Simulation summary

Sc₂Ni₄Pd₂B (space group P4/mmm)
functional: r2SCAN meta-GGA
electrons per atom (filled shells, B 2p): 2.9
band centre from the Fermi level (filled shells, B 2p): -4.90 eV

Mg₃MoN₃ (space group Cmcm)
functional: r2SCAN meta-GGA
electrons per atom (filled shells, Mo 4d): 4.6
band centre from the valence band top (filled shells, Mo 4d): -3.63 eV
electrons per atom (filled shells, N 2p): 4.6
band centre from the valence band top (filled shells, N 2p): -3.98 eV